Simulation summary

## TaNbTe4, sheet
HSEsol results
remark: doubtful: this k-mesh is coarse for a metal
work function: 5.0 eV

## Sn2Pb3Ge5 in R3m, No. 160
PET-OMAD-S (machine-learned potential) results
GH: 16.70 GPa
Hill Young's modulus EH: 44.43 GPa
second-order elastic constant C11: 69.98 GPa
second-order elastic constant C12: 32.92 GPa
second-order elastic constant C13: 28.04 GPa
second-order elastic constant C33: 74.30 GPa

## HfZrO4 in R-3m, No. 166, at 4.5 GPa
r²SCAN results
volume: 11 Å^3/atom

## InGa2AlS6 in R3, No. 146
MACE-MPA-0 (machine-learned potential) results
second-order elastic constant C44: 12.74 GPa
polycrystalline Poisson's ratio ν (Hill average): 0.378
polycrystalline longitudinal elastic wave velocity vl: 5.144 km/s
vt (polycrystal): 2.279 km/s
elastic Debye temperature θD: 284.8 K

## Sc2GaAlO6 in P-6m2, No. 187, at 16 GPa
GW (G0W0 from PBE) results
computed energy gap: 5.9 eV

## GaS, 2D sheet, -1.5% uniaxial strain in its plane, at right angles to a shortest lattice vector
HSE06@PBE results
computed direct band gap: 4.012 eV

## CaCu5-type YCu5 in P6/mmm, No. 191, -1.5% biaxial strain in the (0001) plane
PBEsol results
E_strain: 4.494 meV per atom
mean in-plane stress (negative in compression): -3.042 GPa

## MgCuO2 in Amm2, No. 38
LDA results
density of states within about 0.4 eV of the Fermi energy: 0.435 states/eV per atom
spin polarization around the Fermi energy: -5.35 %
highest spin moment of any atom: 0.278 μ_B

## NiCo2As2Cl2 in Cm, No. 8, +0.75% shear strain between [010] and [001]
PBEsol results
density of states within about 0.4 eV of the Fermi energy: 0.526 states/eV per atom
E_strain: 0.102 meV per atom
tangential stress: 0.274 GPa

## Ti3NbN4 in I4/mmm, No. 139, -0.5% biaxial strain in the (110) plane
CHGNet 0.3.0 (machine-learned potential) results
E_strain: 0.352 meV per atom
mean in-plane stress (negative in compression): -1.122 GPa

## t-Se
PBE+D3(BJ) results
cell length a: 4.040 Å
c-axis lattice parameter: 5.145 Å
mass per unit volume: 5.411 g cm⁻³
mean nearest-neighbour (NN) spacing: 2.448 Å
shortest Se–neighbor distance in the first coordination shell: 2.448 Å
longest Se bond length in the first coordination shell: 2.448 Å
experimental value: a = 4.36 Å (γ, hexagonal), density 4.8088 g/cm³ (trigonal gray, X-ray density)

## cubic double perovskite La2MnCoO6 in Fm-3m
revPBE results
computed energy gap: 0.0 eV